Computed values

We ran r2SCAN+rVV10 on Al/Ru(0001) (single adatom) and found that its shortest distance to an Ru atom at the most stable adsorption site is 2.46 Å, its adsorption height at the most stable site, measured from the clean surface's topmost atom is 1.83 Å, its QTAIM (Bader) charge at the minimum-energy site is 1.17 e, its adatom local spin magnetic moment, magnitude, by Hirshfeld analysis at the energetically most favourable site is 0.00 Bohr magnetons and its hcp−fcc hollow-site energy difference is -0.137 eV.